Calculations on a parallel-plate capacitor of wurtzite-type AlN(0001) with both W(110) plates grounded (8 cation planes thick, bcc W strained to fit the film, abrupt single-domain model, polarized from bottom to top, with one N vacancy in the layer of cation plane 2 from the bottom, one per 42 Å², neutral cell) with PBEsol on r²SCAN+rVV10 geometries (remark: not checked against measurements) yield an uncorrected energy cost of creating a vacancy, taking N2 at 0 K as the reference state of 4.68 eV.
With PBEsol with a finer k-mesh on r²SCAN+rVV10 geometries, we obtain for a Pca2_1 Hf0.5Zr0.5O2(111) ferroelectric capacitor with Ir(111) electrodes under short-circuit boundary conditions (6 cation planes thick, ordered alloy, fcc Ir strained to fit the film, abrupt single-domain model, polarization counted from cubic fluorite, polarized from bottom to top, with one O vacancy just under cation plane 2 from the bottom (by its place in the cubic fluorite), on a site that is fourfold in the bulk, one per 45 Å², neutral cell) (remark: not checked against measurements; includes a local reversal of the film's polarization) an uncorrected energy cost of creating a vacancy, taking O2 at 0 K as the reference state of 4.06 eV.
Calculations on a parallel-plate capacitor of wurtzite-type Al0.67Sc0.33N(0001) with both Mo(110) plates grounded (8 cation planes thick, ordered alloy with zigzag chains of the rarer cation, bcc Mo strained to fit the film, abrupt single-domain model, polarized from bottom to top, with one N vacancy in the layer of cation plane 2 from the bottom, one per 83 Å², neutral cell) with PBEsol with a finer k-mesh on r²SCAN+rVV10 geometries (remark: not checked against measurements) yield an uncorrected energy cost of creating a vacancy, taking N2 at 0 K as the reference state of 3.96 eV.
Calculations on a Pca2_1 Hf0.5Zr0.5O2(111) ferroelectric capacitor with Pt(111) electrodes under short-circuit boundary conditions (6 cation planes thick, ordered alloy, fcc Pt strained to fit the film, abrupt single-domain model, polarization counted from cubic fluorite, polarized from bottom to top, with one O vacancy just above cation plane 1 from the bottom (by its place in the cubic fluorite), on a site that is threefold in the bulk, one per 45 Å², neutral cell) with PBEsol on r²SCAN+rVV10 geometries (remark: not checked against measurements; an electrode reconstructed; the vacancy moved to another sort of site, and these values are for that one; includes a slide or shear of the stack) yield an uncorrected energy cost of creating a vacancy, taking O2 at 0 K as the reference state of 2.33 eV.